DFT results

compound, symmetry, method, result
rhombohedral KNa₂Au₃SbP, R3m, PET-OMat-S+D3(BJ) (machine-learned potential), bulk elastic modulus 35 GPa
AuBiIn, F-43m, DFT-LDA, density of states N(E) averaged over approximately E_F ± 0.2 eV 0.585 states/eV per atom; average electron speed at the Fermi level 8.168 10⁵ m/s